crystal, symmetry, system, functional, remark, result
AlGa3Te2SeS, -, sheet, PBEsol+D3, doubtful: it includes the strain energy of another functional's geometry, mixing energy relative to isostructural Ga4Te2SeS and Al4Te2SeS sheets -2.848 meV per atom
ordered In0.5Ga0.5N, Pmc2_1, "neutral Va_Ga, 32-atom supercell", DFT (PBEsol), -, calculated energy gap between occupied and unoccupied states 0.141 eV
(110) zinc-blende Si0.5Ge0.5 surface, F-43m, 9.9 Å layer with hydrogen surface passivation, DFT-LDA, -, VBM depth below vacuum 4.4 eV
MnS, R-3m, "neutral Va_Mn, 28-atom cell, Mn-rich growth conditions", PET-OMat-S (machine-learned potential), -, defect formation enthalpy ΔHf 0.0 eV
HgZn3S3Se, P3m1, "neutral Se_i, 32 atoms per supercell, pure elements as reference", PET-OMat-S (machine-learned potential), -, defect formation enthalpy ΔHf 2.0 eV
fcc Al, -, "neutral H_i, 27 atoms per supercell, pure elements as reference", DFT (PBE), -, defect formation enthalpy ΔHf 0.8 eV
zinc-blende BP, -, "neutral Va_B, 54-atom cell, P-rich growth conditions", rSCAN, doubtful: it includes the strain energy of another functional's geometry, defect formation enthalpy ΔHf 3.1 eV
ordered Sc0.8In0.2N, I4/m, -, DFT (PBE), -, conduction-band effective mass 0.56 mₑ